DFT results

| compound | system | method | remark | initial-state contribution to the O 1s binding energy shift from the average over O atoms in the defect-free film [eV] | initial-state O 1s core-level binding energy shift relative to the same atom in the defect-free structure [eV] |
|---|---|---|---|---|---|
| amorphous Ga-Zn mixed oxide with a molar Ga-to-Zn ratio of 1:5 | O atom (bonded to 1 Ga and 2 Zn; 2.82 Å from the defect) at an O vacancy with one H 2.3 Å away (charge -1; as H on metal; the missing O was bonded to 2 Ga and 1 Zn; the metals nearest to the vacant site are Ga at 1.6 Å, Ga at 1.8 Å, Zn at 2.5 Å, Zn at 2.9 Å and Zn at 3.3 Å) | DFT-r2SCAN | not checked against measurements; a learned potential made the glass; metals trap two of the electrons, and in HSE06 such forms are almost never as stable as charge +1; without the cell's charged background, about 0.2 eV higher per unit of positive charge; with the core hole its sign may differ | -0.48 | -0.30 |
| amorphous phase of In-Ga-Zn-O with 3:1:2 cation stoichiometry | O atom (bonded to 1 In, 1 Ga and 2 Zn; 3.67 Å from the defect) at interstitial H (charge -1; as a hydroxyl; nearest metals Zn at 2.4 Å, Zn at 2.5 Å, Ga at 2.9 Å, Ga at 3.2 Å and In at 3.3 Å) | DFT-r2SCAN | not checked against measurements; a learned potential made the glass; it may ionize in a larger cell; metals trap two of the electrons, and in HSE06 such forms are almost never as stable as charge +1; includes a lasting rearrangement of the glass; without the cell's charged background, about 0.2 eV higher per unit of positive charge; with the core hole its sign may differ | 0.38 | -0.21 |